Calculated properties

At the GGA-PBEsol level, hexagonal MnNi<sub>6</sub>Ga (P-6m2, hexagonal) shows an E<sub>form</sub> of -0.2 eV/atom.
According to r²SCAN, HfFe4Pd (F-43m) has an E<sub>form</sub> of -0.2 eV/atom.
At the HSE level, orthorhombic Ni<sub>3</sub>Sn<sub>2</sub>Bi (Cmcm, orthorhombic) (remark: doubtful: it includes the strain energy of another functional's geometry) shows an E<sub>form</sub> of -0.2 eV/atom.
At the r²SCAN level, Cr8Os (I4/mmm) (remark: doubtful: a missing or small moment may come from starting with too little spin, or none) shows an E<sub>form</sub> of 0.3 eV/atom.
According to r²SCAN, orthorhombic TaNbCo<sub>6</sub> (Pmm2, orthorhombic) has an E<sub>form</sub> of -0.1 eV/atom.
According to BEEF-vdW, In5As2Sb3 (R-3m) (remark: doubtful: it includes the strain energy of another functional's geometry) has an E<sub>form</sub> of 0.0 eV/atom.
According to TPSS, tetragonal NaCdPS<sub>4</sub> (I-4, tetragonal) (remark: doubtful: it includes the strain energy of another functional's geometry) has an E<sub>form</sub> of -0.6 eV/atom.
According to rSCAN, CdGeTeO6 (P-31m) (remark: doubtful: it includes the strain energy of another functional's geometry) has an E<sub>form</sub> of -1.3 eV/atom.
According to LDA, tetragonal CuAl<sub>3</sub>As<sub>2</sub>Te<sub>2</sub> (P-4m2, tetragonal) has an E<sub>form</sub> of -0.4 eV/atom.
According to SevenNet-0 (machine-learned potential), tetragonal CoNi<sub>2</sub>Si<sub>2</sub> (I4/mmm, tetragonal) has an E<sub>form</sub> of -0.2 eV/atom.
At the r2SCAN+D4 level, orthorhombic MgZn<sub>2</sub>HgSe<sub>4</sub> (Aem2, orthorhombic) (remark: doubtful: it includes the strain energy of another functional's geometry) shows an E<sub>form</sub> of -0.8 eV/atom.
At the MACE-MPA-0 (machine-learned potential) level, monoclinic Co<sub>4</sub>CuPt<sub>3</sub> (Cm, monoclinic) shows an E<sub>form</sub> of 0.0 eV/atom.
According to HSE, Ag2CdSiTe4 (I-4) has an E<sub>form</sub> of -0.3 eV/atom.
According to r²SCAN, monoclinic CaIrCoSi<sub>2</sub> (C2, monoclinic) has an E<sub>form</sub> of -0.8 eV/atom.
At the HSE level, tetragonal Tl<sub>2</sub>CuAuI<sub>6</sub> (I4/mmm, tetragonal) shows an E<sub>form</sub> of -0.4 eV/atom.
According to HSE06+D3(BJ), Hf3S4Te2 (C2/m) has an E<sub>form</sub> of -1.5 eV/atom.
At the HSE level, trigonal NbCr<sub>3</sub>Al<sub>2</sub>C<sub>2</sub> (P3m1, trigonal) shows an E<sub>form</sub> of 0.1 eV/atom.
At the r²SCAN level, orthorhombic Rh<sub>2</sub>NiCuAl<sub>6</sub> (Amm2, orthorhombic) shows an E<sub>form</sub> of -0.6 eV/atom.
According to GGA-PBEsol, monoclinic NiIr<sub>2</sub>Se<sub>4</sub> (C2/m, monoclinic) has an E<sub>form</sub> of -0.2 eV/atom.
At the r²SCAN level, tetragonal Hf<sub>4</sub>TiN<sub>4</sub> (I4/m, tetragonal) shows an E<sub>form</sub> of -1.8 eV/atom.
According to GGA-PBEsol, tetragonal Cr<sub>2</sub>NiCu (P4/mmm, tetragonal) has an E<sub>form</sub> of 0.2 eV/atom.
At the MACE-MPA-0 (machine-learned potential) level, cubic Zr<sub>6</sub>SnPb (Pm-3, cubic) shows an E<sub>form</sub> of -0.3 eV/atom.
At the GGA-PBEsol level, Pt5TiGe3 (Amm2) shows an E<sub>form</sub> of -0.5 eV/atom.
At the PET-MAD-S 1.6+D3(BJ) (machine-learned potential) level, hexagonal Ga<sub>5</sub>C<sub>3</sub>N (P6<sub>3</sub>mc, hexagonal) shows an E<sub>form</sub> of 0.2 eV/atom.
At the rev-vdW-DF2 level, monoclinic PdSnSe<sub>4</sub> (C2/m, monoclinic) (initial space group P-1) shows an E<sub>form</sub> of -0.3 eV/atom.
At the TPSS level, tetragonal TaNbCo<sub>4</sub>Al<sub>2</sub> (P4/mmm, tetragonal) shows an E<sub>form</sub> of -0.5 eV/atom.
According to GGA-PBEsol, orthorhombic SrLi<sub>2</sub>Pt (Cmcm, orthorhombic) has an E<sub>form</sub> of -0.4 eV/atom.
At the GGA-PBEsol level, In2Al3P5 (R3m) shows an E<sub>form</sub> of -0.4 eV/atom.
At the r2SCAN+rVV10 level, Sr3In2O6 (I4/mmm) (remark: doubtful: it includes the strain energy of another functional's geometry) shows an E<sub>form</sub> of -2.5 eV/atom.
According to GGA-PBEsol, tetragonal MgMnFe<sub>2</sub>N (P4/mmm, tetragonal) has an E<sub>form</sub> of -0.2 eV/atom.
At the GGA-PBEsol level, monoclinic Sc<sub>3</sub>As<sub>2</sub>Se (C2/m, monoclinic) (C2/m-ordered) shows an E<sub>form</sub> of -1.6 eV/atom.
At the LDA level, tetragonal Na<sub>2</sub>HCl (P4/mmm, tetragonal) shows an E<sub>form</sub> of -1.1 eV/atom.